FrPbI<sub>2</sub>Br [P4/mmm] was studied in r²SCAN shifted to the HSE06 gap+SOC, where its calculated absorption threshold measured from the band-gap energy equals 0.20 eV, its photon energy at which the direct absorption coefficient reaches 10 μm⁻¹ equals 2.00 eV, its direct-transition absorption coefficient α(589 nm) equals 14 per μm and its ideal PCE at 0.5 μm absorber thickness (direct transitions only) equals 15.9 %.

Within r²SCAN+rVV10 shifted to the HSE06 gap, Ba<sub>3</sub>Si<sub>4</sub>As<sub>6</sub> [P2<sub>1</sub>/m] is found to have a calculated absorption threshold measured from the band-gap energy of 0.81 eV, a photon energy at which the direct absorption coefficient reaches 10 μm⁻¹ of 2.46 eV, a direct-transition absorption coefficient α(589 nm) of 3.5 per μm and an ideal PCE at 0.5 μm absorber thickness (direct transitions only) of 13.4 %.

Within r²SCAN shifted to the HSE06 gap, AcPtPuO6 [P-31c] is found to have a calculated absorption threshold measured from the band-gap energy of 0.02 eV, a photon energy at which the direct absorption coefficient reaches 10 μm⁻¹ of 3.49 eV, a direct-transition absorption coefficient α(589 nm) of 0.00 per μm and an ideal PCE at 0.5 μm absorber thickness (direct transitions only) of 7.0 %.

Within r²SCAN+U shifted to the HSE06 gap, YMnCrO5 [P21/c] is found to have a calculated absorption threshold measured from the band-gap energy of 0.02 eV, a photon energy at which the direct absorption coefficient reaches 10 μm⁻¹ of 1.88 eV, a direct-transition absorption coefficient α(589 nm) of 26 per μm and an ideal PCE at 0.5 μm absorber thickness (direct transitions only) of 27.8 %.

wurtzstannite Cu<sub>2</sub>MnGeS<sub>4</sub> was studied in r²SCAN shifted to the HSE06 gap, where its calculated absorption threshold measured from the band-gap energy equals 0.07 eV, its photon energy at which the direct absorption coefficient reaches 10 μm⁻¹ equals 2.80 eV, its direct-transition absorption coefficient α(589 nm) equals 0.68 per μm and its ideal PCE at 0.5 μm absorber thickness (direct transitions only) equals 19.7 %.

C<sub>20</sub>H<sub>32</sub>Cl<sub>2</sub>CuN<sub>4</sub>O<sub>12</sub> [P-1] was studied in r²SCAN+rVV10 shifted to the HSE06 gap, where its calculated absorption threshold measured from the band-gap energy equals 0.37 eV, its photon energy at which the direct absorption coefficient reaches 10 μm⁻¹ equals 3.18 eV, its direct-transition absorption coefficient α(589 nm) equals 0.00 per μm and its ideal PCE at 0.5 μm absorber thickness (direct transitions only) equals 4.3 %.

Within r²SCAN shifted to the HSE06 gap, AgZnF5 [P-1] is found to have a calculated absorption threshold measured from the band-gap energy of 0.23 eV, a photon energy at which the direct absorption coefficient reaches 10 μm⁻¹ of 1.76 eV, a direct-transition absorption coefficient α(589 nm) of 13 per μm and an ideal PCE at 0.5 μm absorber thickness (direct transitions only) of 24.7 %.

La<sub>2</sub>SnCl<sub>2</sub> [P-3m1] was studied in r²SCAN+rVV10 shifted to the HSE06 gap, where its calculated absorption threshold measured from the band-gap energy equals 0.39 eV, its photon energy at which the direct absorption coefficient reaches 10 μm⁻¹ equals 1.22 eV, its direct-transition absorption coefficient α(589 nm) equals 30 per μm and its ideal PCE at 0.5 μm absorber thickness (direct transitions only) equals 16.0 %.

Ag3AsO4 [R3c] was studied in r²SCAN shifted to the HSE06 gap, where its calculated absorption threshold measured from the band-gap energy equals 0.48 eV, its photon energy at which the direct absorption coefficient reaches 10 μm⁻¹ equals 3.61 eV, its direct-transition absorption coefficient α(589 nm) equals 3.2 per μm and its ideal PCE at 0.5 μm absorber thickness (direct transitions only) equals 21.0 %.

CeAg8Se6 [R-3] was studied in r²SCAN shifted to the HSE06 gap, where its calculated absorption threshold measured from the band-gap energy equals 0.40 eV, its photon energy at which the direct absorption coefficient reaches 10 μm⁻¹ equals 1.84 eV, its direct-transition absorption coefficient α(589 nm) equals 21 per μm and its ideal PCE at 0.5 μm absorber thickness (direct transitions only) equals 21.6 %.

IO2 [P21/c] was studied in r²SCAN+rVV10 shifted to the HSE06 gap, where its calculated absorption threshold measured from the band-gap energy equals 0.46 eV, its photon energy at which the direct absorption coefficient reaches 10 μm⁻¹ equals 3.59 eV, its direct-transition absorption coefficient α(589 nm) equals 0.00 per μm and its ideal PCE at 0.5 μm absorber thickness (direct transitions only) equals 3.9 %.

Within r²SCAN+rVV10 shifted to the HSE06 gap, CsRb<sub>4</sub>CuP<sub>2</sub> [P6<sub>3</sub>/mmc] is found to have a calculated absorption threshold measured from the band-gap energy of 0.66 eV, a photon energy at which the direct absorption coefficient reaches 10 μm⁻¹ of 2.03 eV, a direct-transition absorption coefficient α(589 nm) of 15 per μm and an ideal PCE at 0.5 μm absorber thickness (direct transitions only) of 16.3 %.